When tetragonal Sn3Rh4YSr2 [P-4m2] is calculated with DFT (r2SCAN), the absorption of a small sphere in water (400 to 700 nm) is 18 μm²/μm³ and the absorption of a small sphere in water (700 to 1350 nm) is 6.6 μm²/μm³. We ran r2SCAN+U on orthorhombic CoZn3O4 [Pmn2_1] and found that its volume is 11.9 Å³/atom. We ran DFT (r2SCAN) on monoclinic Mn2Y2Ge2C [C2/m] and found that its net moment is 0.00 μB/atom. We ran DFT (r2SCAN) on monoclinic WScB2 [P2/c] and found that its mean Bader charge (Sc) is 1.50 e, its mean Bader charge (W) is 0.47 e and its mean Bader charge (B) is -0.98 e. When W3Mo [Cmmm] is calculated with DFT (r2SCAN), the absorption of a small sphere in water (400 to 700 nm) is 9.9 μm²/μm³ and the absorption of a small sphere in water (700 to 1350 nm) is 5.4 μm²/μm³. When monoclinic RaKAsS4 [P2_1/m] is calculated with r2SCAN+rVV10, the field gradient Vzz (As) is 3.60 ×10²¹ V/m², the field gradient's asymmetry (As) is 0.04, the quadrupole coupling size (As) is 27.0 MHz and the highest NQR line (As) is 13.5 MHz. We ran r2SCAN+rVV10 on Na2PaPo3 [C2/m] and found that its mean Bader basin volume (Na) is 10.5 Å³, its mean Bader basin volume (Pa) is 24.7 Å³ and its mean Bader basin volume (Po) is 53.8 Å³. When tetragonal CoFe2P [I-4] is calculated with DFT (r2SCAN), the states at the Fermi level is 0.62 per eV per atom. When tetragonal AuRuSr2N [P4/mmm] is calculated with DFT (r2SCAN), the bulk modulus is 76 GPa. We ran DFT (r2SCAN) on tetragonal CuBa2TlO5 [P4/mmm] and found that its field gradient Vzz (Tl) is -57.7 ×10²¹ V/m², its field gradient's asymmetry (Tl) is 0.00, its field gradient Vzz (Ba) is -8.46 ×10²¹ V/m², its field gradient's asymmetry (Ba) is 0.00, its quadrupole coupling size (Ba) is 48.3 MHz and its highest NQR line (Ba) is 24.1 MHz. We ran r2SCAN+U shifted to the HSE06 gap on orthorhombic iron antimonate (FeSbO4) [Cmmm] and found that its refractive index at long wavelengths is 2.10, its electronic permittivity is 4.42, its refractive index at 589 nm is 2.18, its birefringence at long wavelengths is 0.136, its birefringence at 589 nm is 0.142 and its Abbe number is 18. We ran r2SCAN+U+rVV10 on Rb3NaMn2Br9 [P-3m1] and found that its net moment is 0.60 μB/atom. When CaLaNi4Ge2 [P-6m2] is calculated with DFT (r2SCAN), the reflectance (450 nm) is 43 %, the reflectance (550 nm) is 47 %, the reflectance (633 nm) is 48 % and the reflectance (650 nm) is 50 %. When hexagonal LaLiTe [P-6m2] is calculated with hybrid DFT (HSE06), the computed band gap with spin-orbit coupling is 0.00 eV. We ran r2SCAN with spin–orbit coupling on monoclinic C6H5Cl2NO [P2_1/c] and found that its valence spin splitting is 0.00 meV, its valence spin splitting coefficient α is 0.00 eV Å, its conduction spin splitting is 0.00 meV and its conduction spin splitting coefficient α is 0.00 eV Å. When tetragonal Cu3Mg2Sc [P4/mmm] is calculated with DFT (r2SCAN), the volume is 15.9 Å³/atom.